1. Pd3In (Pm-3m): LAK DOS within ~0.2 eV of E_F 0.729 states/eV per atom, average Fermi velocity 3.654 10⁵ m/s
2. HfZrSnS3Se3 (Cm), on the lattice of HfZrTiS3Se3: rev-vdW-DF2 lowest photon energy hν with α ≥ 10 μm⁻¹ 1.264 eV, reflectance at 589 nm 41.20 %, index of refraction n for 589 nm light 3.674, index of refraction n for 193 nm light 1.811, optical extinction coefficient at a wavelength of 193 nm 2.397
3. InAl2P3 (C2/m): SCAN (remark: doubtful) m_h* (harmonic average over directions) 0.360 m0
4. La₂Cu₂Cd (Immm, no. 71): SCAN+rVV10 calculated band-gap energy 0.00 eV